Calculated properties

Within LAK, hexagonal intermetallic HfBi (No. 194) is found to have a formation enthalpy of 0.14 eV atom⁻¹. Within vdW-DF-cx, orthorhombic V2Se5 (vanadium selenide) (No. 59) (remark: doubtful: it includes the strain energy of another functional's geometry) is found to have a formation enthalpy of -0.28 eV atom⁻¹.